| Compound | Symmetry | Method | Plasma energy in r2SCAN, with any correction for spin-orbit coupling [eV] |
|---|---|---|---|
| OsIr3Al4 | P4/mmm, #123 | the bands' velocities (r2SCAN, with PBEsol's spin-orbit correction) | 5.24 |